We ran HSE06 on r²SCAN+rVV10 geometries on the 180° polarization domain wall on (11-20) in wurtzite-structure CuBr ({11-20} inversion domain boundary, biaxially strained by +3% in the plane normal to [0001]) (remark: not checked against measurements) and found that its areal energy density of the domain wall is 73.5 mJ/m² and its domain-wall motion barrier per unit wall area is 23.0 mJ/m².
We ran DFT (r2SCAN) on the 180° domain wall on (010) in polar orthorhombic (Pca21) HfO2 (with the tetragonal pattern reversed and the polar layers shifted by half a cell) (remark: not checked against measurements; the cell's two walls differ) and found that its areal energy density of the domain wall is 364.9 mJ/m² and its barrier for the whole wall to move one step, with oxygen staying in its cation tetrahedron is 283.4 mJ/m².
When the (010) 180° DW in polar Pca21-phase Hf0.5Zr0.5O2 (with the tetragonal pattern kept and the polar layers shifted by half a cell, cations ordered in planes that alternate along c, at -1% biaxial strain across the polar axis) is calculated with r²SCAN+rVV10 (remark: not checked against measurements), the areal energy density of the domain wall is 362.1 mJ/m², the barrier for the whole wall to move one step, with oxygen staying in its cation tetrahedron is 90.1 mJ/m², the field needed for barrier-free propagation of the wall as a whole at T = 0 K (oxygen stays in the same cation tetrahedron) is 4.4 MV/cm, the polarization jump across the domain wall, O kept within its cation tetrahedron is 114.2 μC/cm2 and the dilation across the domain wall is 8 pm.
When the 180° polarization domain wall on (31-40) in wurtzite-structure ZnO (IDB*, kink density 1 per 3.5 cells, wall displacement via kink migration, εxx = εyy = -1% with z along the polar axis) is calculated with LDA on r²SCAN+rVV10 geometries (remark: not checked against measurements), the areal energy density of the domain wall is 223.5 mJ/m² and the domain-wall motion barrier per unit wall area is 81.8 mJ/m².